Relaxed structures from a DFT study of H on N's site at the threading edge (a-type) dislocation in AlN (P63mc)

They can include metastable forms and reference structures, such as a clean host or a free molecule. Learned potentials proposed many of the starting structures, and made any amorphous part.

The defect in the dipole's cell (Al340HN339, charge -1, net moment 1 μB), relaxed in r2SCAN:
680
Lattice="26.4386 0 -0.0002 1.6211 26.9622 -0.0001 0 0 9.9566" pbc="T T T"
Al 22.118 16.289 0
Al 18.024 19.281 0.007
Al 20.054 21.775 0.043
N 6.075 8.871 1.84
N 8.975 9.056 1.822
N 18.977 0.119 1.902
N 22.229 0.123 1.901
N 15.681 0.272 1.902
N 25.547 0.292 1.894
N 2.424 0.473 1.893
N 12.354 0.502 1.903
N 5.738 0.652 1.896
N 9.039 0.724 1.903
N 17.412 2.839 1.898
N 20.616 2.789 1.895
N 23.828 2.832 1.895
N 0.657 2.973 1.893
N 14.158 2.987 1.899
N 3.959 3.154 1.894
N 10.81 3.278 1.903
N 7.323 3.383 1.903
N 19.081 5.495 1.891
N 22.208 5.482 1.891
N 15.963 5.587 1.892
N 25.359 5.552 1.891
N 2.103 5.705 1.891
N 12.871 5.756 1.872
N 5.293 5.932 1.893
N 8.341 6.437 1.852
N 20.656 8.188 1.885
N 23.694 8.214 1.885
N 17.629 8.256 1.885
N 26.714 8.336 1.882
N 14.636 8.406 1.882
N 3.239 8.546 1.873
N 11.693 8.605 1.87
N 19.178 10.936 1.881
N 22.154 10.903 1.88
N 25.12 11 1.879
N 16.23 11.086 1.881
N 1.613 11.2 1.877
N 13.305 11.282 1.878
N 4.506 11.464 1.866
N 10.455 11.587 1.856
N 7.443 11.65 1.85
N 20.671 13.603 1.873
N 23.609 13.654 1.875
N 17.751 13.757 1.88
N 26.524 13.86 1.878
N 14.839 13.972 1.882
N 2.996 14.1 1.875
N 11.938 14.201 1.873
N 5.946 14.278 1.868
N 8.953 14.308 1.867
N 22.116 16.296 1.876
N 19.26 16.407 1.884
N 25 16.501 1.87
N 1.475 16.748 1.877
N 16.371 16.653 1.882
N 4.439 16.922 1.875
N 13.445 16.854 1.88
N 7.448 16.999 1.875
N 10.463 16.974 1.876
N 23.326 19.099 1.871
N 18.056 19.284 1.894
N 26.285 19.379 1.874
N 15.049 19.503 1.882
N 2.857 19.552 1.879
N 12.026 19.633 1.883
N 5.908 19.66 1.881
N 8.972 19.688 1.882
N 20.123 21.763 1.893
N 24.326 21.903 1.863
N 16.902 22.047 1.892
N 27.525 22.113 1.882
N 13.722 22.243 1.893
N 4.258 22.261 1.886
N 7.42 22.348 1.888
N 10.569 22.342 1.89
N 22.229 24.335 1.913
N 18.837 24.518 1.909
N 25.63 24.58 1.894
N 2.505 24.777 1.891
N 15.508 24.757 1.899
N 5.774 24.934 1.892
N 9.014 25.017 1.895
N 12.236 24.954 1.897
H 20.711 18.783 2.033
Al 10.119 7.654 2.449
Al 19 1.933 2.477
Al 22.223 1.938 2.475
Al 15.745 2.071 2.478
Al 25.494 2.084 2.475
Al 2.354 2.261 2.474
Al 12.432 2.309 2.481
Al 5.693 2.462 2.47
Al 9.061 2.571 2.471
Al 17.487 4.642 2.48
Al 20.635 4.591 2.479
Al 23.798 4.632 2.478
Al 0.556 4.763 2.477
Al 14.339 4.779 2.484
Al 3.781 4.942 2.475
Al 11.205 5.064 2.543
Al 7.074 5.212 2.465
Al 19.118 7.29 2.482
Al 22.181 7.277 2.482
Al 25.245 7.346 2.481
Al 16.074 7.384 2.481
Al 1.842 7.492 2.48
Al 13.067 7.539 2.473
Al 4.807 7.7 2.472
Al 7.595 8.048 2.455
Al 17.658 10.044 2.482
Al 20.655 9.973 2.483
Al 23.664 10 2.482
Al 26.649 10.127 2.48
Al 14.698 10.197 2.477
Al 3.152 10.336 2.474
Al 11.765 10.388 2.468
Al 6.037 10.618 2.469
Al 8.937 10.747 2.457
Al 19.169 12.71 2.484
Al 22.152 12.674 2.484
Al 25.124 12.78 2.48
Al 16.229 12.874 2.48
Al 1.615 12.99 2.477
Al 13.313 13.077 2.475
Al 4.524 13.236 2.475
Al 10.421 13.333 2.476
Al 7.458 13.394 2.474
Al 20.656 15.349 2.484
Al 23.622 15.415 2.479
Al 17.735 15.534 2.478
Al 26.532 15.646 2.479
Al 14.842 15.769 2.48
Al 3.009 15.884 2.477
Al 5.964 16.045 2.477
Al 11.922 15.975 2.478
Al 8.951 16.075 2.477
Al 24.927 18.273 2.465
Al 1.412 18.535 2.474
Al 16.458 18.452 2.471
Al 13.498 18.642 2.478
Al 4.413 18.703 2.475
Al 7.448 18.778 2.476
Al 10.485 18.755 2.477
Al 18.451 21.069 2.469
Al 26.023 21.152 2.469
Al 2.718 21.334 2.47
Al 15.257 21.287 2.475
Al 5.862 21.446 2.473
Al 12.118 21.421 2.475
Al 8.993 21.475 2.474
Al 20.455 23.511 2.47
Al 24.008 23.678 2.467
Al 17.106 23.83 2.473
Al 27.346 23.89 2.469
Al 4.179 24.048 2.47
Al 13.827 24.036 2.474
Al 7.411 24.143 2.472
Al 10.611 24.138 2.474
Al 22.213 26.186 2.474
Al 18.912 26.318 2.476
Al 25.55 26.371 2.472
Al 2.432 26.561 2.472
Al 15.588 26.553 2.477
Al 5.741 26.731 2.471
Al 9.024 26.829 2.47
Al 12.276 26.764 2.474
Al 22.062 17.985 2.559
Al 19.285 18.121 2.563
Al 23.053 20.782 2.573
N 7.526 8.022 4.318
N 6.03 10.609 4.341
N 8.914 10.766 4.313
N 7.456 13.39 4.347
N 24.974 18.237 4.336
N 19.003 1.95 4.388
N 22.227 1.956 4.386
N 15.751 2.091 4.387
N 25.495 2.11 4.381
N 2.35 2.29 4.382
N 12.45 2.288 4.387
N 5.69 2.487 4.388
N 9.05 2.574 4.394
N 17.49 4.649 4.382
N 20.638 4.599 4.381
N 23.798 4.644 4.38
N 0.553 4.778 4.378
N 14.338 4.791 4.383
N 3.781 4.958 4.38
N 11.199 4.966 4.375
N 7.104 5.213 4.39
N 19.12 7.288 4.375
N 22.181 7.276 4.374
N 25.239 7.343 4.371
N 16.079 7.379 4.372
N 1.823 7.482 4.365
N 13.079 7.529 4.36
N 4.765 7.68 4.352
N 10.078 7.718 4.367
N 17.655 10.033 4.37
N 20.655 9.966 4.371
N 23.667 9.992 4.37
N 26.653 10.112 4.367
N 14.695 10.181 4.366
N 3.154 10.317 4.363
N 11.754 10.368 4.367
N 19.163 12.698 4.369
N 22.156 12.665 4.368
N 25.136 12.763 4.365
N 16.218 12.854 4.368
N 1.63 12.969 4.366
N 13.298 13.054 4.369
N 4.534 13.222 4.358
N 10.408 13.321 4.352
N 20.656 15.341 4.355
N 23.633 15.402 4.355
N 17.728 15.518 4.362
N 26.552 15.619 4.366
N 14.829 15.744 4.373
N 3.023 15.866 4.365
N 5.969 16.037 4.36
N 11.91 15.959 4.365
N 8.947 16.066 4.361
N 22.066 18.02 4.407
N 19.313 18.156 4.422
N 16.433 18.424 4.359
N 1.432 18.52 4.365
N 13.484 18.626 4.371
N 4.42 18.697 4.367
N 10.479 18.748 4.37
N 7.448 18.773 4.368
N 23.02 20.776 4.371
N 18.349 21.063 4.372
N 26.027 21.15 4.376
N 2.719 21.338 4.376
N 15.24 21.282 4.384
N 12.114 21.42 4.38
N 5.861 21.451 4.377
N 8.991 21.478 4.377
N 20.471 23.557 4.396
N 24.014 23.693 4.387
N 17.103 23.858 4.392
N 27.343 23.91 4.382
N 13.824 24.049 4.388
N 4.177 24.066 4.381
N 10.607 24.146 4.383
N 7.41 24.155 4.382
N 22.219 26.206 4.396
N 18.916 26.345 4.391
N 25.553 26.402 4.383
N 2.431 26.59 4.382
N 15.593 26.569 4.388
N 5.74 26.754 4.384
N 9.019 26.841 4.386
N 12.27 26.776 4.39
Al 10.834 3.286 4.936
Al 7.343 3.413 4.95
Al 12.766 5.751 4.933
Al 5.33 5.954 4.941
Al 8.508 6.511 4.914
Al 11.633 8.528 4.943
Al 6.068 8.845 4.946
Al 8.917 9.048 4.922
Al 23.46 19.089 4.942
Al 18.97 0.141 4.964
Al 22.229 0.148 4.96
Al 15.677 0.301 4.965
Al 25.55 0.324 4.961
Al 2.428 0.508 4.962
Al 12.359 0.518 4.96
Al 5.744 0.684 4.959
Al 9.038 0.743 4.958
Al 20.614 2.803 4.963
Al 17.405 2.857 4.963
Al 23.83 2.851 4.961
Al 0.66 2.998 4.959
Al 14.145 3.013 4.954
Al 3.966 3.185 4.956
Al 19.073 5.498 4.965
Al 22.205 5.487 4.965
Al 15.941 5.59 4.96
Al 25.36 5.559 4.961
Al 2.109 5.713 4.955
Al 17.617 8.244 4.968
Al 20.651 8.18 4.969
Al 23.693 8.206 4.969
Al 26.715 8.323 4.966
Al 14.61 8.383 4.961
Al 3.238 8.523 4.962
Al 19.167 10.918 4.973
Al 22.154 10.888 4.973
Al 25.131 10.98 4.97
Al 16.21 11.06 4.968
Al 1.628 11.174 4.966
Al 13.282 11.241 4.962
Al 4.521 11.441 4.961
Al 10.429 11.549 4.956
Al 7.443 11.634 4.953
Al 20.664 13.583 4.98
Al 23.623 13.632 4.973
Al 17.729 13.732 4.972
Al 26.546 13.83 4.969
Al 14.817 13.939 4.968
Al 3.016 14.076 4.965
Al 11.918 14.171 4.965
Al 5.958 14.261 4.962
Al 8.95 14.289 4.961
Al 22.124 16.253 4.974
Al 19.244 16.364 4.979
Al 25.027 16.47 4.97
Al 16.352 16.628 4.972
Al 1.496 16.725 4.967
Al 13.429 16.831 4.97
Al 4.453 16.908 4.966
Al 7.452 16.987 4.965
Al 10.457 16.96 4.967
Al 17.962 19.302 4.969
Al 26.317 19.362 4.962
Al 2.87 19.547 4.967
Al 15.029 19.489 4.972
Al 12.02 19.626 4.97
Al 5.914 19.658 4.967
Al 8.973 19.684 4.968
Al 20.026 21.788 5.039
Al 24.334 21.913 4.955
Al 16.878 22.077 4.977
Al 27.529 22.128 4.963
Al 4.261 22.275 4.966
Al 10.569 22.35 4.967
Al 13.717 22.253 4.97
Al 7.423 22.358 4.966
Al 22.212 24.362 4.963
Al 18.836 24.544 4.976
Al 25.628 24.615 4.962
Al 2.506 24.808 4.964
Al 15.51 24.784 4.969
Al 5.778 24.959 4.964
Al 9.016 25.034 4.963
Al 12.234 24.971 4.965
Al 20.748 19.091 5.194
N 11.656 8.574 6.846
N 6.067 8.871 6.813
N 8.928 9.107 6.787
N 4.505 11.463 6.844
N 10.45 11.59 6.834
N 7.432 11.665 6.827
N 5.943 14.282 6.846
N 8.952 14.31 6.845
N 22.147 16.211 6.825
N 19.241 16.348 6.841
N 23.503 19.048 6.796
N 17.951 19.299 6.84
N 18.975 0.125 6.881
N 22.229 0.125 6.879
N 15.674 0.282 6.88
N 25.548 0.293 6.873
N 2.426 0.476 6.871
N 12.358 0.478 6.875
N 5.74 0.655 6.875
N 9.036 0.712 6.88
N 17.408 2.843 6.876
N 20.616 2.792 6.873
N 23.829 2.833 6.873
N 0.66 2.974 6.871
N 14.146 2.99 6.876
N 3.968 3.158 6.871
N 10.818 3.205 6.864
N 7.343 3.382 6.879
N 19.075 5.496 6.87
N 22.207 5.482 6.869
N 15.945 5.591 6.868
N 25.362 5.551 6.87
N 2.116 5.706 6.87
N 12.803 5.763 6.852
N 5.341 5.945 6.871
N 8.518 6.438 6.855
N 20.654 8.186 6.864
N 23.694 8.211 6.863
N 17.623 8.255 6.863
N 26.716 8.332 6.86
N 14.618 8.402 6.858
N 3.24 8.543 6.852
N 19.176 10.932 6.859
N 22.154 10.898 6.858
N 25.124 10.99 6.857
N 16.224 11.079 6.859
N 1.614 11.195 6.855
N 13.299 11.273 6.854
N 20.67 13.594 6.856
N 23.622 13.631 6.852
N 17.741 13.745 6.858
N 26.531 13.849 6.856
N 14.835 13.966 6.86
N 2.998 14.098 6.853
N 11.938 14.2 6.85
N 25.021 16.482 6.857
N 1.486 16.744 6.856
N 16.365 16.65 6.866
N 4.443 16.924 6.854
N 13.44 16.852 6.858
N 7.449 17 6.853
N 10.462 16.974 6.855
N 26.34 19.375 6.853
N 15.017 19.502 6.861
N 2.878 19.555 6.855
N 12.015 19.633 6.861
N 5.914 19.662 6.858
N 8.97 19.688 6.86
N 20.003 21.859 6.866
N 24.362 21.908 6.853
N 16.869 22.059 6.873
N 27.538 22.118 6.861
N 13.711 22.244 6.87
N 4.262 22.264 6.864
N 7.42 22.349 6.866
N 10.566 22.342 6.868
N 22.223 24.337 6.892
N 18.819 24.554 6.889
N 25.63 24.582 6.875
N 2.507 24.78 6.869
N 15.505 24.757 6.877
N 5.775 24.937 6.87
N 12.233 24.949 6.875
N 9.012 25.014 6.873
N 20.776 18.976 7.072
Al 5.699 2.465 7.449
Al 3.802 4.947 7.447
Al 7.136 5.211 7.432
Al 7.583 8.051 7.414
Al 11.758 10.391 7.443
Al 6.036 10.619 7.447
Al 8.922 10.782 7.446
Al 22.207 17.918 7.422
Al 19.21 18.095 7.424
Al 18.407 21.071 7.437
Al 26.047 21.146 7.449
Al 2.726 21.335 7.449
Al 24.004 23.674 7.448
Al 27.347 23.893 7.447
Al 4.18 24.05 7.449
Al 22.212 26.189 7.449
Al 5.742 26.733 7.449
Al 9.022 26.824 7.45
Al 18.999 1.938 7.455
Al 22.223 1.94 7.453
Al 15.742 2.077 7.457
Al 25.495 2.085 7.453
Al 2.358 2.265 7.452
Al 12.451 2.255 7.465
Al 9.056 2.546 7.453
Al 17.48 4.645 7.458
Al 20.633 4.592 7.457
Al 23.798 4.633 7.456
Al 0.562 4.764 7.455
Al 14.329 4.783 7.459
Al 11.318 4.859 7.53
Al 19.114 7.291 7.46
Al 22.18 7.276 7.46
Al 25.246 7.345 7.46
Al 16.067 7.387 7.46
Al 1.844 7.491 7.459
Al 13.056 7.545 7.463
Al 4.807 7.703 7.455
Al 10.057 7.813 7.468
Al 17.656 10.043 7.461
Al 20.654 9.971 7.461
Al 23.665 9.997 7.461
Al 26.652 10.121 7.459
Al 14.695 10.194 7.458
Al 3.153 10.333 7.453
Al 19.166 12.706 7.463
Al 22.154 12.669 7.462
Al 25.133 12.766 7.46
Al 16.224 12.867 7.46
Al 1.62 12.984 7.456
Al 13.309 13.073 7.453
Al 4.525 13.235 7.453
Al 10.42 13.337 7.454
Al 7.454 13.403 7.454
Al 20.66 15.347 7.472
Al 23.645 15.382 7.468
Al 17.725 15.518 7.469
Al 26.55 15.632 7.457
Al 14.836 15.765 7.457
Al 3.018 15.88 7.456
Al 5.965 16.048 7.456
Al 11.919 15.974 7.457
Al 8.95 16.076 7.456
Al 25.008 18.253 7.472
Al 1.447 18.533 7.455
Al 16.422 18.455 7.468
Al 13.48 18.64 7.459
Al 4.424 18.704 7.455
Al 7.449 18.778 7.455
Al 10.48 18.755 7.456
Al 23.123 20.703 7.47
Al 15.24 21.286 7.452
Al 5.864 21.447 7.451
Al 12.113 21.42 7.454
Al 8.991 21.475 7.453
Al 20.425 23.542 7.454
Al 17.102 23.836 7.451
Al 13.824 24.035 7.452
Al 7.411 24.143 7.451
Al 10.608 24.136 7.452
Al 18.905 26.337 7.458
Al 25.549 26.372 7.451
Al 15.592 26.544 7.457
Al 2.433 26.564 7.451
Al 12.274 26.755 7.452
Al 20.795 19.26 9.034
N 14.337 4.793 9.349
N 11.211 4.971 9.306
N 7.09 5.209 9.344
N 25.239 7.343 9.35
N 16.079 7.38 9.35
N 1.823 7.482 9.344
N 13.081 7.534 9.337
N 4.767 7.68 9.334
N 10.09 7.723 9.338
N 7.528 8.034 9.268
N 17.656 10.034 9.349
N 20.655 9.966 9.35
N 23.667 9.992 9.349
N 26.653 10.113 9.346
N 14.697 10.183 9.345
N 3.154 10.318 9.341
N 11.757 10.371 9.336
N 6.03 10.609 9.319
N 8.915 10.761 9.301
N 19.164 12.7 9.347
N 22.156 12.666 9.346
N 25.135 12.764 9.347
N 16.222 12.859 9.349
N 1.629 12.969 9.345
N 13.3 13.055 9.346
N 4.533 13.222 9.336
N 10.408 13.321 9.33
N 7.456 13.389 9.327
N 20.658 15.353 9.348
N 23.625 15.402 9.348
N 26.55 15.62 9.344
N 14.833 15.745 9.349
N 3.022 15.867 9.344
N 5.969 16.037 9.34
N 11.912 15.959 9.344
N 8.948 16.066 9.339
N 22.115 17.987 9.289
N 19.303 18.157 9.301
N 1.428 18.522 9.348
N 4.418 18.697 9.348
N 10.481 18.748 9.35
N 7.448 18.774 9.348
N 22.969 20.742 9.271
N 19.003 1.951 9.366
N 22.227 1.956 9.364
N 15.75 2.093 9.365
N 25.494 2.108 9.359
N 2.349 2.289 9.359
N 12.447 2.293 9.371
N 5.688 2.486 9.365
N 9.049 2.58 9.375
N 20.637 4.599 9.359
N 23.798 4.644 9.357
N 17.489 4.65 9.358
N 0.551 4.777 9.355
N 3.777 4.956 9.35
N 19.12 7.288 9.353
N 22.181 7.276 9.353
N 17.743 15.529 9.355
N 24.958 18.251 9.357
N 16.449 18.433 9.365
N 13.488 18.627 9.353
N 18.363 21.051 9.36
N 26.007 21.15 9.355
N 2.712 21.337 9.356
N 15.241 21.283 9.363
N 12.115 21.42 9.359
N 5.859 21.451 9.356
N 8.991 21.478 9.356
N 20.469 23.561 9.388
N 24.001 23.684 9.365
N 17.104 23.855 9.371
N 27.34 23.909 9.36
N 13.824 24.05 9.366
N 4.176 24.065 9.36
N 10.608 24.147 9.362
N 7.41 24.155 9.361
N 22.218 26.207 9.373
N 18.915 26.348 9.374
N 25.55 26.397 9.363
N 2.43 26.589 9.36
N 15.592 26.57 9.37
N 5.739 26.754 9.362
N 9.02 26.843 9.366
N 12.271 26.778 9.368
Al 18.97 0.143 9.942
Al 22.229 0.148 9.938
Al 15.677 0.302 9.946
Al 25.548 0.322 9.939
Al 2.427 0.506 9.94
Al 12.357 0.522 9.949
Al 5.743 0.684 9.938
Al 9.039 0.746 9.94
Al 20.614 2.803 9.942
Al 17.406 2.858 9.941
Al 23.83 2.851 9.939
Al 0.659 2.998 9.937
Al 14.149 3.017 9.939
Al 3.963 3.184 9.934
Al 10.824 3.303 9.946
Al 7.334 3.415 9.933
Al 19.073 5.498 9.943
Al 22.205 5.487 9.943
Al 15.941 5.591 9.941
Al 25.359 5.559 9.939
Al 2.106 5.712 9.932
Al 12.778 5.759 9.932
Al 5.315 5.948 9.921
Al 8.428 6.511 9.92
Al 17.618 8.245 9.947
Al 20.651 8.18 9.948
Al 23.693 8.206 9.947
Al 26.715 8.323 9.945
Al 14.614 8.386 9.946
Al 3.238 8.524 9.942
Al 11.646 8.539 9.946
Al 6.072 8.845 9.929
Al 8.92 9.041 9.922
Al 25.13 10.981 9.95
Al 16.213 11.063 9.948
Al 1.628 11.175 9.945
Al 13.283 11.243 9.943
Al 4.521 11.441 9.94
Al 10.433 11.549 9.938
Al 7.443 11.632 9.936
Al 26.545 13.832 9.948
Al 14.819 13.941 9.947
Al 3.016 14.076 9.944
Al 11.919 14.171 9.945
Al 5.958 14.26 9.942
Al 8.951 14.289 9.94
Al 25.022 16.472 9.947
Al 16.357 16.63 9.948
Al 1.493 16.726 9.946
Al 13.432 16.832 9.949
Al 4.452 16.908 9.946
Al 7.453 16.987 9.945
Al 10.459 16.959 9.946
Al 26.307 19.368 9.944
Al 2.866 19.547 9.948
Al 12.023 19.626 9.949
Al 5.913 19.658 9.947
Al 8.973 19.685 9.947
Al 24.288 21.892 9.91
Al 27.517 22.126 9.941
Al 4.257 22.274 9.944
Al 10.57 22.35 9.946
Al 13.719 22.253 9.949
Al 7.422 22.358 9.945
Al 22.211 24.367 9.94
Al 25.622 24.607 9.938
Al 2.504 24.806 9.942
Al 15.51 24.782 9.948
Al 5.777 24.959 9.942
Al 9.016 25.035 9.942
Al 12.235 24.973 9.944
Al 19.168 10.921 9.951
Al 22.154 10.889 9.951
Al 20.665 13.591 9.952
Al 23.619 13.634 9.954
Al 17.736 13.74 9.951
Al 19.262 16.419 9.95
Al 23.393 19.079 9.951
Al 15.039 19.493 9.951
Al 16.885 22.069 9.951
Al 18.835 24.543 9.952
